Calculated properties

1. CoCu (P-3m1): PBE D(E) averaged from about 0.2 eV below to about 0.2 eV above E$_{F}$ 0.519 states/eV per atom, mean Fermi speed 5.016 10⁵ m/s, electron spin polarization in an energy window around E$_{F}$ -39.94 %, largest local magnetic moment (spin contribution) 1.730 μB, Hill-averaged shear modulus G$_{H}$ 73.52 GPa, Hill Young's modulus E$_{H}$ 193.7 GPa